Calculated properties

polar orthorhombic (Pca21) Hf0.5Zr0.5O2 with La on 6.25% of the cation sites and Ta on 6.25% of the cation sites (stress-free, one quasi-random Hf14Zr14La2Ta2O64 cell, uniform polarization reversal with the polar and spacer layers swapping roles) was studied in HSE06 on r²SCAN+rVV10 geometries (remark: another path to the same state is lower), where its calculated E$_{g}$ (at the transition state) equals 5.7 eV.
the gas-phase electron-impact dissociative ionization Mo(CO)2(N2) + e⁻ → N2⁺ + Mo(CO)2 + 2e⁻ was studied in B2GP-PLYP-D3(BJ)//ωB97X-D3(BJ) (remark: not checked against measurements; a ground state's spin is unsure), where its thermochemical onset at 0 K equals 17.03 eV.
Within CCSD(T)//ωB97X-D3(BJ), gaseous OsO2 (name: osmium dioxide) (remark: not checked against measurements) is found to have an adiabatic IP of 9.85 eV, a vertical electron affinity EA_v of 2.62 eV and an EA_adiab of 2.91 eV.
Within DFT-r2SCAN, an O atom (bonded to 1 Ga and 2 Zn; 2.95 Å from the defect) at an O vacancy holding one H (charge -1; as H on metal; the missing O was bonded to 2 Ga and 1 Zn; nearest metals In at 1.8 Å, Zn at 2.1 Å, Ga at 2.7 Å, In at 3.0 Å and Ga at 3.1 Å) in amorphous 1:1:2 indium-gallium-zinc oxide (remark: not checked against measurements; a learned potential made the glass; it may ionize in a larger cell; metals trap two of the electrons, and in HSE06 such forms are almost never as stable as charge +1; without the cell's charged background, about 0.2 eV higher per unit of positive charge; with the core hole its sign may differ) is found to have an O 1s binding energy shift in the initial-state approximation, relative to the O mean in the pristine film of -0.07 eV and a defect-induced initial-state shift in the O 1s binding energy of the same atom of 0.01 eV.
Within PBE0-D3(BJ)//ωB97X-D3(BJ), dissociative electron ionisation of an isolated SnF$_{4}$(C$_{2}$H$_{4}$) molecule into SnF$_{3}$(C$_{2}$H$_{4}$)⁺, atomic fluorine and 2 outgoing electrons (remark: not checked against measurements) is found to have a thermochemical onset at 0 K of 12.50 eV.
the gas-phase dissociative ionization e⁻ + Co(CO)2(NO)(NCMe) → Co(CO)(NO)(NCMe) + CO⁺ + 2 e⁻ (NCMe: acetonitrile) was studied in r²SCAN-D4//ωB97X-D3(BJ) (remark: not checked against measurements), where its thermochemical onset at 0 K equals 15.49 eV.
Within LAK, N on O's site in a stack of amorphous Al$_{2}$O$_{3}$ between TiN(001) electrodes (interface 1, 2.1 Å from the electrode's outermost plane, site bonded to 3 Al and 1 Ti, 8.6×10¹³ /cm²) (remark: one site in one model; includes a wider rearrangement of the stack; only its sign was checked against measurements) is found to have a shift of the metal/oxide barrier for electrons (positive toward higher effective work function) of 0.18 eV.
near-interface oxygen vacancy in a-SiO$_{2}$/a-InGaZnO$_{4}$, structural model 2 (0.5 Å into the amorphous SiO2 from interface 2, total charge +1, reaction: H in the O vacancy → the vacancy + H on a nearby anion) was studied in HISS + transition-state theory with a kT/h prefactor (remark: one path at one site in one model; the products have a lower arrangement; the end differs between HSE06 and r2SCAN; not checked against measurements), where its log10 of the ZPE-corrected reverse rate constant in s⁻¹ at 125 °C equals 3.0 and its log10 of the ZPE-corrected reverse rate constant in s⁻¹ at 400 °C equals 7.3.
Within harmonic transition-state theory on r²SCAN+rVV10//rev-vdW-DF2, H atom transfer from adsorbed SiH$_{2}$CH$_{3}$ to the Si-terminated NiSi$_{2}$(111) surface, leaving SiHCH$_{3}$* (remark: the same calculation in rev-vdW-DF2 missed its lab check on barriers) is found to have a log10 of the forward rate coefficient in s⁻¹ at 200 °C of 3.5, a log10 of the forward rate coefficient in s⁻¹ at 300 °C of 5.0, a log10 of the forward rate coefficient in s⁻¹ at 400 °C of 6.1 and a log10 of the reverse rate constant in s⁻¹ at 300 °C, per site at unit coverages of 5.0.
The etch step *MoI2 + *I → MoI3(g) (the Mo is an adatom, and takes I from the terrace) on Mo(110) with 0.9 I/nm² on the terrace (1.12 nm² supercell) was studied in r²SCAN+rVV10 (remark: not checked against measurements; the open-shell product is less sure), where its overall activation energy with desorption included, taken as the largest climb from any state to a later one equals 7.63 eV.
oxygen vacancy (V_O) in amorphous indium gallium zinc oxide with In:Ga:Zn = 10:1:1 (number of atoms: 177, sample index: 3) was studied in DFT-r2SCAN (remark: a learned potential made the glass; not checked against measurements; corrected for the glass's own relaxation), where its percolation threshold energy for long-range hopping above the most stable site, charge state +2 equals 1.29 eV.
The reaction N-H* + Hf(MeCp)2Me2 → N-Hf(MeCp)2Me* + CH4 (Hf(MeCp)2Me2 = dimethylbis(methylcyclopentadienyl)hafnium) on amorphous Si3N4 with 4.3 NH2 and 4.3 NH per nm² (2.33 nm² cell, gas at 10 Pa) was studied in transition-state theory on HSE06-D3(BJ)//r²SCAN+rVV10 (remark: r2SCAN+rVV10 missed its lab check on sticking probabilities; its edge-sharing tetrahedra may be unusually reactive; one patch of a glass that a learned potential made; the slab has a lower form), where its log10 of the site-normalised net rate (s⁻¹) at 150 °C, parallel reactions not considered equals -3.3, its log10 of the site-normalised net rate (s⁻¹) at 250 °C, parallel reactions not considered equals -3.3, its log10 of the site-normalised net rate (s⁻¹) at 350 °C, parallel reactions not considered equals -3.3 and its log10 of the site-normalised net rate (s⁻¹) at 450 °C, parallel reactions not considered equals -3.2.
Within r²SCAN-D4//ωB97X-D3(BJ), gaseous IrCl2⁺ (quintet, cation of: iridium dichloride) (remark: the singlet is spin-contaminated, so the true gap may differ much) is found to have a relative electronic energy of the singlet (quintet = 0) of 0.43 eV.
NiCl$_{2}$ + H$_{2}$O → NiH(OH)Cl$_{2}$ (gas phase, oxidative addition) was studied in PW6B95-D3(BJ)//ωB97X-D3(BJ) (remark: the same calculation in ωB97M-V missed its lab check on transition metals' reaction enthalpies; spin-contaminated; a species has a lower, rearranged form), where its enthalpy of reaction at 298 K equals 271.3 kJ/mol.
An O atom (bonded to 1 Ga and 2 Zn; 3.68 Å from the defect) at an O vacancy (charge +2; the missing O was bonded to 2 Ga and 1 Zn; nearest metals Ga at 2.3 Å, Zn at 2.6 Å, Ga at 3.0 Å, Ga at 3.4 Å and Zn at 3.4 Å) in amorphous InGaZnO4 was studied in HSE06 on r²SCAN geometries (remark: such values missed their lab check; a learned potential made the glass), where its C_Q(¹⁷O) equals 5.66 MHz.
An N atom (bonded to 2 Si at 1.64 to 1.65 Å with an angle of 137°; 3.0 Å from the defect's centre; 3.7 Å into the amorphous Si3N4 from the interface at the N face (000-1) of Al0.25Ga0.75N) at an N vacancy (charge -1; 1.8 Å into the amorphous Si3N4 from the interface at the N face (000-1) of Al0.25Ga0.75N) in a stack of Si$_{3}$N$_{4}$ on the polar planes of Al$_{0.25}$Ga$_{0.75}$N was studied in HSE06 ΔSCF (remark: atoms' shifts narrowly missed their lab check; one small model of the interface; includes this model's interface dipole), where its N 1s core-level shift (CLS) from the mean binding energy inside the Al$_{0.25}$Ga$_{0.75}$N in the absence of the defect equals -2.23 eV.